DFT results

Within ωB97X-D3(BJ), gaseous Rh(MeCp)(C2H4)⁻ (doublet, anion of: (ethylene)(methylcyclopentadienyl)rhodium) is found to have an E_ZPE of 4.420 eV.

Within ωB97X-D3(BJ), gaseous PbO⁻ (doublet, anion of: lead monoxide) is found to have an E_ZPE of 0.043 eV and a harmonic frequency ωe of 697 cm⁻¹.

Within ωB97X-D3(BJ), gaseous SeCl(NEtMe)⁺ (doublet, cation of: chloro(ethylmethylamido)selenium) (remark: the ion is at best metastable) is found to have an E_ZPE of 3.068 eV.

gaseous TiCl(OH)3⁻ (doublet, anion of: chlorotrihydroxotitanium) was studied in ωB97X-D3(BJ), where its E_ZPE equals 1.074 eV, its lowest harmonic wavenumber ν̃_min equals 90 cm⁻¹ and its highest harmonic frequency ω_max equals 3921 cm⁻¹.

gaseous Te(SH)⁺ (triplet, cation of: (sulfanyl)tellurium) was studied in ωB97X-D3(BJ) (remark: a ground state's spin is unsure), where its E_ZPE equals 0.241 eV.

Within ωB97X-D3(BJ), gaseous CH2Br2⁺ (doublet, rearranged, cation of: dibromomethane) is found to have an E_ZPE of 0.775 eV, a lowest harmonic wavenumber ν̃_min of 199 cm⁻¹ and a highest harmonic frequency ω_max of 3278 cm⁻¹.

gaseous AsH(vinyl)⁻ (singlet, anion of: hydrido(vinyl)arsenic) was studied in ωB97X-D3(BJ), where its E_ZPE equals 1.310 eV, its lowest harmonic wavenumber ν̃_min equals 310 cm⁻¹ and its highest harmonic frequency ω_max equals 3185 cm⁻¹.

Within ωB97X-D3(BJ), gaseous FeCpMe(CO)⁺ (quartet, cation of: carbonyl(cyclopentadienyl)(methyl)iron) (remark: a ground state's spin is unsure) is found to have an E_ZPE of 3.480 eV.

Within ωB97X-D3(BJ), gaseous AlH3(thf) (name: trihydrido(tetrahydrofuran)aluminium) is found to have an E_ZPE of 3.833 eV.

gaseous ZnHMe⁺ (doublet, cation of: hydrido(methyl)zinc) was studied in ωB97X-D3(BJ), where its E_ZPE equals 1.045 eV, its lowest harmonic wavenumber ν̃_min equals 233 cm⁻¹ and its highest harmonic frequency ω_max equals 3229 cm⁻¹.

Within ωB97X-D3(BJ), gaseous RhMeCl2⁺ (doublet, cation of: dichloro(methyl)rhodium) (remark: a ground state's spin is unsure) is found to have an E_ZPE of 1.059 eV, a lowest harmonic wavenumber ν̃_min of 114 cm⁻¹ and a highest harmonic frequency ω_max of 3235 cm⁻¹.

Within ωB97X-D3(BJ), gaseous NiCl2(cod) (name: dichloro(1,5-cyclooctadiene)nickel) is found to have an E_ZPE of 5.106 eV.